DFT results

PBEsol ΔSCF on r2SCAN+rVV10 geometries predicts that a Si atom (in H3NSi3; bonded to H and N, and to 2 Ru of the surface; one of 2 alike) of reacted trisilylamine (split into H6NSi3 (on Ru) and 3 × H (on Ru)) on bare Ru(0001) (coverage 0.99 per nm²) (remark: not checked against measurements; other products may be lower) has a Si 2p3/2 binding energy shift relative to Si bonded to 3 H and N in gas-phase SiH<sub>3</sub>(NSi<sub>2</sub>H<sub>6</sub>), with the work function of the adsorbate-free surface added of -1.92 eV.
rev-vdW-DF2//r2SCAN+rVV10 gives the reaction Mo(MeCp)(CO)2(NO) → Mo(MeCp)(CO)2* + NO* (Mo(MeCp)(CO)2(NO) = dicarbonyl(methylcyclopentadienyl)(nitrosyl)molybdenum) on bare TiN(100) (1.16 nm² cell) (remark: r2SCAN+rVV10 missed its lab check on barriers; a structure isn't fully relaxed) an activation energy from the adsorbed state of 1.66 eV and a saddle-point energy relative to the isolated reactants of -0.62 eV.